monoclinic O$_{7}$Si$_{2}$SrZr (C2, No. 5), +1% equibiaxial strain in (001) | PBEsol | energy relative to the unstrained cell: 1.579 meV/atom | mean in-plane stress, positive in tension: 1.968 GPa
cinnabar (HgS), uniaxial strain ∥ [0001]: -0.75% | rev-vdW-DF2 | energy relative to the unstrained cell: 0.167 meV/atom | uniaxial stress, positive in tension: -0.274 GPa
rhombohedral Sb$_{2}$SnTe$_{4}$ (R$\bar{3}$m, No. 166), +1.2% equibiaxial strain in (0001) | r²SCAN+rVV10 | energy relative to the unstrained cell: 2.150 meV/atom | mean in-plane stress, positive in tension: 0.863 GPa
orthorhombic Cd$_{3}$STe$_{2}$ (Imm2, No. 44), (001) plane strained biaxially by -3%, remaining dimensions unchanged | PBEsol | energy relative to the unstrained cell: 19.99 meV/atom | mean in-plane stress, positive in tension: -3.474 GPa
Cr2Co (Fd-3m), -1% biaxial strain in the (111) plane | MEAM (force field) | energy relative to the unstrained cell: 5.819 meV/atom | mean in-plane stress, positive in tension: -7.438 GPa
tetragonal MgO (P4$_{2}$/mnm, No. 136), uniaxial strain ∥ [110]: -0.5% | SCAN+rVV10 | energy relative to the unstrained cell: 0.471 meV/atom | uniaxial stress, positive in tension: -0.704 GPa
rhombohedral AlAsBN (R3m, No. 160), -2% equibiaxial strain in (11$\bar{2}$0) | PET-OMAD-S (machine-learned potential) | energy relative to the unstrained cell: 10.29 meV/atom | mean in-plane stress, positive in tension: -7.001 GPa
AgCuSc2Se4 (I-42m), +1.5% uniaxial strain along [001], other dimensions held | AM05 | energy relative to the unstrained cell: 0.985 meV/atom | uniaxial stress, positive in tension: 0.920 GPa
rhombohedral GaInSSe (R3m, No. 160), (0001) plane strained biaxially by -3%, remaining dimensions unchanged | vdW-DF-cx | energy relative to the unstrained cell: 15.41 meV/atom | mean in-plane stress, positive in tension: -3.466 GPa
orthorhombic MoTa$_{7}$ (Cmmm, No. 65), -1.6% equibiaxial strain in (010) | PET-OMat-S (machine-learned potential) | energy relative to the unstrained cell: 5.673 meV/atom | mean in-plane stress, positive in tension: -3.256 GPa
cubic PSc$_{4}$Se$_{3}$ (Pm$\bar{3}$m, No. 221), -2% equibiaxial strain in (111) | r2SCAN | energy relative to the unstrained cell: 7.673 meV/atom | mean in-plane stress, positive in tension: -3.140 GPa
CoNi5 (P4/mmm), +1.6% uniaxial strain along [110], other dimensions held | MEAM (force field) | energy relative to the unstrained cell: 2.330 meV/atom | uniaxial stress, positive in tension: 4.204 GPa
Sc2S2Se (Immm), +2% uniaxial strain along [001] | LDA | energy relative to the unstrained cell: 1.671 meV/atom | uniaxial stress, positive in tension: 1.339 GPa
chalcopyrite AlCuS$_{2}$ (I$\bar{4}$2d, No. 122), +3% [001] uniaxial strain, lateral dimensions fixed | PBEsol+D3(BJ)+U | energy relative to the unstrained cell: 5.571 meV/atom | uniaxial stress, positive in tension: 3.439 GPa
hexagonal TeZn (P6$_{4}$22, No. 181), under +2.25% shear between [0001] and [1$\bar{1}$00] | rSCAN | energy relative to the unstrained cell: 1.097 meV/atom | shear stress: 0.695 GPa
rock-salt MgSe (Fm-3m), +3% biaxial strain in the (110) plane | r2SCAN | energy relative to the unstrained cell: 15.77 meV/atom | mean in-plane stress, positive in tension: 3.996 GPa
tetragonal Hf$_{4}$Si$_{4}$TaW$_{3}$ (I$\bar{4}$2m, No. 121), -1.5% equibiaxial strain in (001) | HISS | energy relative to the unstrained cell: 11.02 meV/atom | mean in-plane stress, positive in tension: -7.243 GPa
WSSe (P-3m1), -2.4% biaxial strain in the (0001) plane | PET-OMat-S+D3(BJ) (machine-learned potential) | energy relative to the unstrained cell: 17.50 meV/atom | mean in-plane stress, positive in tension: -6.452 GPa
In3Al4P7 (R3m), +2.4% uniaxial strain along [1-100] | PET-OMAD-S (machine-learned potential) | energy relative to the unstrained cell: 3.973 meV/atom | uniaxial stress, positive in tension: 2.362 GPa
rhombohedral CdMgSSe (R3m, No. 160), -0.75% equibiaxial strain in (0001) | PBEsol+D3 | energy relative to the unstrained cell: 0.924 meV/atom | mean in-plane stress, positive in tension: -0.713 GPa
rhombohedral IrKS$_{2}$ (R3m, No. 160), +3% [0001] uniaxial strain, lateral dimensions fixed | PBEsol+SOC | energy relative to the unstrained cell: 5.090 meV/atom | uniaxial stress, positive in tension: 2.669 GPa
In2Al4P3As3 (P3m1), +2% biaxial strain in the (0001) plane | PET-OMAD-S (machine-learned potential) | energy relative to the unstrained cell: 8.172 meV/atom | mean in-plane stress, positive in tension: 2.727 GPa
Janus SSeSn (P3m1, No. 156), uniaxial strain ∥ [11$\bar{2}$0]: +2% | rev-vdW-DF2 | energy relative to the unstrained cell: 2.805 meV/atom | uniaxial stress, positive in tension: 1.786 GPa
rhombohedral Cd$_{4}$MgS$_{4}$Se (R3m, No. 160), (11$\bar{2}$0) plane strained biaxially by +2.4%, remaining dimensions unchanged | PBEsol | energy relative to the unstrained cell: 11.19 meV/atom | mean in-plane stress, positive in tension: 2.857 GPa
rhombohedral As$_{2}$BaO$_{11}$Ta$_{2}$ (R$\bar{3}$m, No. 166), -2.4% equibiaxial strain in (11$\bar{2}$0) | r2SCAN | energy relative to the unstrained cell: 8.719 meV/atom | mean in-plane stress, positive in tension: -3.852 GPa
velikite (Cu$_{2}$HgS$_{4}$Sn), uniaxial strain ∥ [100]: -1.6% | PBEsol | energy relative to the unstrained cell: 0.678 meV/atom | uniaxial stress, positive in tension: -0.636 GPa
trigonal InSSbSe$_{2}$ (P3m1, No. 156), under +3% shear between [11$\bar{2}$0] and [1$\bar{1}$00] | PET-OMAD-S+D3(BJ) (machine-learned potential) | energy relative to the unstrained cell: 1.962 meV/atom | shear stress: 0.872 GPa
orthorhombic Al$_{3}$Nb$_{2}$TaTi$_{3}$W$_{3}$ (Imm2, No. 44), (001) plane strained biaxially by +2%, remaining dimensions unchanged | HSE06 | energy relative to the unstrained cell: 16.38 meV/atom | mean in-plane stress, positive in tension: 7.719 GPa
half-Heusler RhScTe, +1.5% equibiaxial strain in (001) | PET-MAD-S 1.6+D3(BJ) (machine-learned potential) | energy relative to the unstrained cell: 5.135 meV/atom | mean in-plane stress, positive in tension: 2.660 GPa
trigonal Al$_{2}$As$_{3}$In$_{2}$P (P3m1, No. 156), (10$\bar{1}$0) plane strained biaxially by +2.4%, remaining dimensions unchanged | r2SCAN | energy relative to the unstrained cell: 14.15 meV/atom | mean in-plane stress, positive in tension: 3.599 GPa
rhombohedral Al$_{3}$In$_{2}$N$_{5}$ (R3m, No. 160), +1% equibiaxial strain in (0001) | SevenNet-0+D3(BJ) (machine-learned potential) | energy relative to the unstrained cell: 2.793 meV/atom | mean in-plane stress, positive in tension: 3.529 GPa
orthorhombic InN$_{3}$Sc$_{2}$ (Immm, No. 71), uniaxial strain ∥ [100]: +1% | r2SCAN | energy relative to the unstrained cell: 1.198 meV/atom | uniaxial stress, positive in tension: 3.503 GPa